First-principles data

Crystal & Space group & System & Functional & Remark & Result \\
\hline
LaNi$_2$B$_2$C & I4/mmm & r2SCAN structure & r2SCAN + Boltzmann transport with a constant mean free path & not checked against measurements & transverse orbital magnetoresistance Δρ/ρ (averaged over three axes, with field times mean free path at 100 T nm) 0.64 %; transverse orbital magnetoresistance Δρ/ρ (averaged over three axes, with field times mean free path at 1000 T nm) 21 %; longitudinal orbital magnetoresistance Δρ/ρ (averaged over three axes, with field times mean free path at 100 T nm) 0.38 %; longitudinal orbital magnetoresistance Δρ/ρ (averaged over three axes, with field times mean free path at 1000 T nm) 13 % \\
SiHCl$_3$/Si(100)-(2×1) with NH$_2$ and H on opposite ends of each dimer and every NH$_2$ on the same side of the row & - & coverage 0.85 per nm², intact & r2SCAN+rVV10 & distant slab atoms move, so it may depend on the cell's size & deformation energy of the surface 0.25 eV; deformation energy of the adsorbate 1.03 eV; interaction energy of the deformed adsorbate and surface -1.74 eV; nonlocal dispersion term of the adsorption energy -0.30 eV; zero-point energy change on adsorption 0.02 eV; highest harmonic wavenumber of the adsorbate 2158 cm-1 \\
amorphous InGaZnO4 & - & Ga atom (bonded to 5 O; 3.28 Å from the defect) at an O vacancy holding two H (charge 0; as two H on metals; the missing O was bonded to 2 In and 1 Ga; nearest metals In at 2.0 Å, Ga at 2.0 Å, In at 2.9 Å, Ga at 3.6 Å and Ga at 3.9 Å) & LAK on r2SCAN geometries & such values missed their lab check; a learned potential made the glass; includes a lasting rearrangement of the glass & quadrupole coupling C_Q of ⁷¹Ga 13.1 MHz \\
Zr$_3$NiO & Cmcm & r2SCAN structure, axes a < c < b & LAK + Boltzmann transport with a constant mean free path & the same calculation in r2SCAN missed its lab check; a component's sign depends on the scattering that is assumed & ordinary weak-field Hall coefficient at 295 K (negative if electron-like) (field along a) -1.69 ×10⁻¹⁰ m³/C; ordinary weak-field Hall coefficient at 295 K (negative if electron-like) (field along b) -2.97 ×10⁻¹⁰ m³/C; ordinary weak-field Hall coefficient at 295 K (negative if electron-like) (field along c) 0.438 ×10⁻¹⁰ m³/C; ordinary weak-field Hall coefficient at 295 K (negative if electron-like) (averaged over directions) -1.41 ×10⁻¹⁰ m³/C \\
gas-phase dissociative ionization e⁻ + PH(iPr) → PH + iPr⁺ + 2 e⁻ & - & - & PBE0-D3(BJ)//ωB97X-D3(BJ) & not checked against measurements & thermochemical threshold energy at 0 K 9.97 eV \\
3C-SiC & F-43m & Fe on C's site, charge +1, 1 unpaired electron, Fe relaxed off the site, like an interstitial beside a vacancy, no free-carrier scattering, 1e20 defects/cm³ & HSE06 (partly with r2SCAN force constants) + T-matrix and Boltzmann transport & the same calculation in r2SCAN missed its lab check on dopants that give free carriers; the defect's scattering is probably a little low; leaves out scattering by the defect's spin or reorientation; may not be converged in the phonon mesh; from a small supercell, whose images affect the defect strongly & lattice thermal conductivity at 300 K (with only the defect's force-constant change) 205 W/(m K) \\
2L WSe$_2$ (R-type, midpoint of the AbA BcB → AbA CaC path) & - & at +1% biaxial strain, sites lettered from the bottom, anions in capitals & rev-vdW-DF2 & not checked against measurements; sensitive to the choice of valence shells & energy relative to AbA BcB stacking 17.15 meV per unit cell; interlayer spacing between the facing atomic planes 3.287 Å \\
thermal ALD of Ru on Ru(0001) from Ru(acac)2(CO)2, then CH3CH(CH3)OH & - & doses: 10 Pa for 2 s then 100 Pa for 10 s, with 5 s purges, acac: acetylacetonate & a mean-field microkinetic model on r2SCAN+rVV10//rev-vdW-DF2 (worse than guessing on published processes) & this model missed its lab check; the model has no sink for the precursor's carbon, so any that stays limits growth; no growth of Ru, with solid C favoured; that may be false, as this functional puts deposition too far uphill & net Ru growth per cycle (100 °C) 0.00 atoms/nm²; net Ru growth per cycle (200 °C) 0.00 atoms/nm²; net Ru growth per cycle (300 °C) 0.00 atoms/nm²; net Ru growth per cycle (400 °C) 0.00 atoms/nm² \\
amorphous SiO2 with 4.1 OH per nm² & - & reaction [C5H13O2Si]* + Ru(chd)(CO)3 → [C5H13O2Si]Ru(chd)(CO)2* + CO (Ru(chd)(CO)3 = tricarbonyl(1,3-cyclohexadiene)ruthenium) at a full inhibitor layer of trimethoxy(propyl)silane (bound by Si(nPr)(OMe)3 + H* → SiC5H13O2* + CH4O; 2.8 per nm²), 1.45 nm² cell & HSE06-D3(BJ)//r2SCAN+rVV10 & not checked against measurements; an unconfirmed saddle; one patch of a glass that a learned potential made; the slab has a lower form & transition-state energy (relative to the separated reactants) 1.45 eV; activation barrier (from the adsorbed state) 2.05 eV \\
self-trapped holes (a peroxide at charge +2) in amorphous In-Ga-Zn oxide (In:Ga:Zn = 1:1:2) & - & mean over sites at the top of the valence band & HSE06 (relaxed in HSE06) & a learned potential made the glass; not checked against measurements, and a related check on crystals missed & effective correlation energy U -0.39 eV \\
amorphous oxide with a metal composition of In:Ga:Zn = 1:3:2 & - & Ga atom (bonded to 4 O at 1.80 to 1.92 Å), defect-free, quenched sample 2 & HSE06 on r2SCAN geometries & such values missed their lab check; a learned potential made the glass & quadrupole coupling C_Q of ⁷¹Ga -20.7 MHz \\
hydroxylated m-ZrO$_2$($\bar{1}$11) with 4.5 × 10¹⁴ bridging OH/cm² & - & reaction O-H* + HfCpCl3 → O-HfCl3* + CpH (HfCpCl3 = trichloro(cyclopentadienyl)hafnium), 1.33 nm² cell & optB88-vdW//r2SCAN+rVV10 & not checked against measurements & reaction energy (from the separated reactants to the adsorbed products) -2.14 eV; reaction energy (from the separated reactants to the separated products) -1.70 eV; desorption energy of the gaseous product 0.44 eV \\
an adatom of In on free-standing monolayer 2H-MoSe2 & - & - & rev-vdW-DF2 & - & most stable charge with Fermi level in mid gap 1 e \\
pristine Rh(111) & - & O atom (bonded to C and Si) of intact adsorbed Si(OEt)4, coverage 1.01 per nm² & PBEsol ΔSCF on r2SCAN+rVV10 geometries & not checked against measurements; the hole is probably overscreened in this small cell; a charge-transfer final state, so the main line may lie higher & core-level O 1s binding-energy shift (relative to O bonded to C and Si in gaseous Si(OEt)4, after adding the adsorbate-free surface's work function) 1.00 eV \\
P substituting for Ir at the metastable form of the coincidence interface of IrAl(110) with O-terminated α-quartz SiO2(0001) & - & one solute atom per 1.27 nm², matched at 10:6 surface cells, rotated by 0°, SiO2 strained by 1.4% and -0.6% & RPBE & not checked against measurements; an idealized interface, with no sites tried inside the SiO2; the partner has distorted; the clean interface may be only metastable & segregation energy from a substitutional site in bulk IrAl (negative if bound) (most stable site) -4.88 eV \\
m-HfO$_2$ (110) slab in vacuum (P21/c, 16 cation layers) & - & bare & r2SCAN+rVV10 & not checked against measurements & mean cation Bader charge in cation layer 1 (counted from the surface, mean of both faces) 2.58 e; mean cation Bader charge in cation layer 2 (counted from the surface, mean of both faces) 2.63 e; mean cation Bader charge in cation layer 3 (counted from the surface, mean of both faces) 2.65 e; mean cation Bader charge in cation layer 4 (counted from the surface, mean of both faces) 2.65 e; mean cation Bader charge in cation layer 5 (counted from the surface, mean of both faces) 2.65 e; mean cation Bader charge in cation layer 6 (counted from the surface, mean of both faces) 2.65 e \\